Q: What does HSE06-D3(BJ) on r2SCAN+rVV10 geometries give for an antiparallel CdI$_2$-type CaCl$_2$ bilayer sliding from AbC AcB to AbC BaC stacking (sites lettered from the bottom, anions in capitals) (remark: not checked against measurements)?
A: The change in the electrostatic potential step (top vacuum minus bottom vacuum) is 134.9 mV and the out-of-plane 2D switchable polarisation (magnitude of ΔP$_z$/2) is 0.597 pC/m.

Q: What does HSE06-D3(BJ) on r2SCAN+rVV10 geometries give for a parallel bilayer of GaSe-type AlS on PtS2 sliding from AbC AbbA to AbC BccB stacking (sites lettered from the bottom, anions in capitals, strained to a common lattice) (remark: not checked against measurements)?
A: The change in the electrostatic potential step (top vacuum minus bottom vacuum) is -95.4 mV and the out-of-plane 2D switchable polarisation (magnitude of ΔP$_z$/2) is 0.422 pC/m.

Q: What does optB86b-vdW give for a bilayer of GaSe-type Ga2SeTe (Se-Ga-Ga-Te from the bottom) on ZrSe2 sliding from AbC AccA to AbC BaaB stacking (sites lettered from the bottom, anions in capitals, strained to a common lattice) (remark: not checked against measurements; rough, as the gap is nearly or fully closed)?
A: The change in the electrostatic potential step (top vacuum minus bottom vacuum) is -31.6 mV and the out-of-plane 2D switchable polarisation (magnitude of ΔP$_z$/2) is 0.140 pC/m.

Task: estimate the HSE06-D3(BJ) on r2SCAN+rVV10 geometries result for a bilayer of α-In2Se3-type In2S3 (fourfold side up) on α-In2Se3-type In2S3 (fourfold side down) sliding from AbBcA BaCcB to AbBcA CbAaC stacking (under a vertical pressure of 1 GPa, sites lettered from the bottom, anions in capitals) (remark: not checked against measurements; a layer's own planes slip at some shifts, so it may keep its form only by symmetry).
Answer: change in the electrostatic potential step (top vacuum minus bottom vacuum) 17.8 mV and out-of-plane 2D switchable polarisation (magnitude of ΔP$_z$/2) 0.079 pC/m

Q: What does HSE06-D3(BJ) on r2SCAN+rVV10 geometries give for a parallel MgBr$_2$-on-SnSe$_2$ heterobilayer sliding from the AbC AbC to the AbC BcA configuration (sites lettered from the bottom, anions in capitals, strained to a common lattice) (remark: not checked against measurements)?
A: The change in the electrostatic potential step (top vacuum minus bottom vacuum) is -17.5 mV and the out-of-plane 2D switchable polarisation (magnitude of ΔP$_z$/2) is 0.077 pC/m.

Task: estimate the HSE06-D3(BJ) on r2SCAN+rVV10 geometries result for PtSSe on HfS$_2$ with the S plane at the interface (S-Pt-Se upward), sliding from AbC AcB to AbC BaC stacking (sites lettered from the bottom, anions in capitals, strained to a common lattice) (remark: not checked against measurements).
Answer: change in the electrostatic potential step (top vacuum minus bottom vacuum) -93.5 mV and out-of-plane 2D switchable polarisation (magnitude of ΔP$_z$/2) 0.414 pC/m

Task: estimate the HSE06-D3(BJ) on r2SCAN+rVV10 geometries result for an antiparallel MgCl$_2$/SnS$_2$ heterobilayer (MgCl$_2$ on top) sliding from AbC AcB to AbC BaC stacking (sites lettered from the bottom, anions in capitals, strained to a common lattice) (remark: not checked against measurements).
Answer: change in the electrostatic potential step (top vacuum minus bottom vacuum) 13.2 mV and out-of-plane 2D switchable polarisation (magnitude of ΔP$_z$/2) 0.058 pC/m

Task: estimate the HSE06-D3(BJ) on r2SCAN+rVV10 geometries result for a bilayer of BiTeBr (Te-Bi-Br from the bottom) sliding from AbC AcB to AbC BaC stacking (sites lettered from the bottom, anions in capitals) (remark: not checked against measurements).
Answer: change in the electrostatic potential step (top vacuum minus bottom vacuum) -0.4 mV and out-of-plane 2D switchable polarisation (magnitude of ΔP$_z$/2) 0.002 pC/m